Computed values

| formula | space group | system | functional | remark | result |
|---|---|---|---|---|---|
| clean (100) surface of TiN | - | tricarbonyl(1,3-cyclohexadiene)ruthenium adsorbed, supercell area of 1.16 nm² | r²SCAN+rVV10 | - | shortest distance from the molecule's C to the surface's Ti 2.14 Å; shortest distance from the molecule's O to the surface's Ti 2.12 Å; elongation of the molecule's most stretched C-O bond on adsorption 8 %; net Bader charge of the adsorbed molecule -1.13 e |
| bare Ag(111) | - | ordered monolayer of the phosphonic acid C12H27O3P (R-PO(OH)2 → RPO3H* + ½ H2, R = dodecyl), 4.63 molecules per nm², 1 per cell | optB88-vdW on rev-vdW-DF2 geometries | not checked against measurements | reaction energy per molecule (from the uncoated surface and the gas, negative if favourable) -2.54 eV |
| GaInO₄Zn | P2/m | Hg-on-Ga substitution, Ga and Zn ordered in rows, charge 0, spin 1/2, about Cs symmetry, nucleus: O with 2 Zn at 1.94 Å, 1 Ga at 2.02 Å and 1 Hg at 2.20 Å, 2.72 Å from the atom with the most spin | DD-PBE0 on HSE06 geometries | - | isotropic ¹⁷O hyperfine coupling a -19.0 MHz; axial ¹⁷O hyperfine coupling b (A∥ = a + 2b) -22.7 MHz; quadrupole coupling eQVzz/h of ¹⁷O -2.98 MHz; net spin on the atom (in its Voronoi cell) 0.130 electrons |
| Ti diffusion along the Σ9 (114)[1-10] symmetric tilt grain boundary in bcc W | - | - | GGA-PBEsol | the same calculation in r2SCAN missed its lab check | activation energy including any defect formation (along [1-10]) 2.95 eV; activation energy including any defect formation (along [22-1]) 3.85 eV; activation energy in the easiest direction minus the bulk's -2.34 eV; activation energy in the easiest direction minus the bulk's, plus the segregation energy -2.71 eV |
| NH₂/NH-terminated amorphous Si₃N₄ (4.3 NH₂/nm², 4.3 NH/nm²) | - | tricarbonyl(trimethylenemethane)ruthenium adsorbed on a full inhibitor layer of hexafluoroacetylacetone (enol) (bound by Hhfac + NH2* → C5HO2F6* + NH3; 1.7 per nm²), less one molecule per cell,, supercell area of 1.16 nm² | transition-state theory on optB88-vdW//r²SCAN+rVV10 | not checked against measurements; one patch of a glass that a learned potential made; the slab has a lower form; with estimated vibrations | Arrhenius activation energy of molecular desorption (250 °C) 0.83 eV; log10 of the rate constant of molecular desorption in s⁻¹ (150 °C) 7.7; log10 of the rate constant of molecular desorption in s⁻¹ (250 °C) 9.6; log10 of the rate constant of molecular desorption in s⁻¹ (350 °C) 10.8 |
| bare ruthenium(0001) | - | reaction Hf(NMe2)4 → C8H23HfN4* + H* (by C-H scission; Hf(NMe2)4 = tetrakis(dimethylamido)hafnium) at a full inhibitor layer of bis(dimethylamino)dimethylsilane (bound by SiMe2(NMe2)2 → SiC6H17N2* + ½ H2; 1.9 per nm²), less one molecule per cell,, cell footprint 1.57 nm², gas pressure set to 10 Pa | transition-state theory on rev-vdW-DF2//r²SCAN+rVV10 | not checked against measurements; an unconfirmed saddle; assumes that the H is carried off; with estimated vibrations | log10 of the net rate per site in s⁻¹, ignoring competing reactions (150 °C) -2.0; log10 of the net rate per site in s⁻¹, ignoring competing reactions (250 °C) -2.9; log10 of the net rate per site in s⁻¹, ignoring competing reactions (350 °C) -3.5 |
| reaction Si2Cl6* → SiCl2SiCl3* + Cl* on Si-terminated CoSi2(111) precovered with 2.0 Co(Cp) per nm² | - | A = 1.49 nm² | r²SCAN+rVV10//rev-vdW-DF2 | the same calculation in rev-vdW-DF2 missed its lab check on clean surfaces' barriers; the barrier may be too low, as DFT didn't follow the whole path | activation barrier from the adsorbed reactant 1.12 eV; reverse activation barrier from the separately adsorbed products 2.89 eV; energy of the transition state relative to the gas-phase reactant 0.55 eV |
| gaseous AsH(tBu) | - | name: (tert-butyl)hydridoarsenic | ωB97M-V//ωB97X-D3(BJ) | - | As 4p share of the extra electron's orbital in the relaxed anion 95 %; root-mean-square radius of the extra electron's orbital in the relaxed anion 1.9 Å |